{"compound": "AlIn2PdRh2Zr3", "space_group": "Amm2", "method": "DFT-LDA", "DOS within ~0.2 eV of EF [states/eV per atom]": 0.542}
{"compound": "Cu4AuIn", "space_group": "C2/m", "method": "r2SCAN-L", "DOS within ~0.2 eV of EF [states/eV per atom]": 0.299}
{"compound": "SrPd2SnP", "space_group": "I4mm", "system": "-2.4% biaxial strain in the (001) plane", "method": "DFT-LDA", "DOS within ~0.2 eV of EF [states/eV per atom]": 0.502}
{"compound": "C2SiW", "space_group": "P63mc", "system": "constrained to the TiSiC2 lattice", "method": "DFT-LDA", "DOS within ~0.2 eV of EF [states/eV per atom]": 0.564}